DFT results

Crystal & Symmetry & Method & m$_e$* (DOS) [mₑ] & Conduction-band effective DOS at 300 K [cm^-3] & Energy separation to the next conduction band [eV] & Hole effective mass m$_h$* [mₑ] & Hole density-of-states effective mass [mₑ] & N$_v$ at 300 K [cm^-3] \\
\hline
Ca2HfSnN4 & P2/m & r²SCAN & 0.47 & 8e+18 & 0.26 & 0.60 & 0.92 & 2.2e+19 \\